Within DFT-r2SCAN, an O atom (bonded to 1 In and 2 Ga; 3.40 Å from the defect) at an O vacancy holding two H (charge +2; as one H on metal and a hydroxyl; the missing O was bonded to 2 Ga and 1 Zn; nearest metals Ga at 1.9 Å, Ga at 1.9 Å, Zn at 2.6 Å, In at 3.6 Å and Ga at 3.8 Å) in amorphous InGaZnO4 of low density (5.24 g/cm³) (remark: such values missed their lab check; a learned potential made the glass) is found to have a C_Q (e²qQ/h) of ¹⁷O of 3.16 MHz and a quadrupolar asymmetry of 0.31.